formula & symmetry & theory & remark & electron band mass [m_0] \\
\hline
Ga2Al2B2As5P & C2 & vdW-DF2 & doubtful & 0.37 \\
monoclinic lutetium pyrogermanate (Lu$_{2}$Ge$_{2}$O$_{7}$) & C2/m, no. 12 & vdW-DF2 & - & 0.40 \\
tetragonal K$_{3}$InBr$_{4}$ & I4/mmm, no. 139 & GGA-PBEsol & - & 0.39 \\
NaAuI3 & C2/m & rVV10 & - & 0.37 \\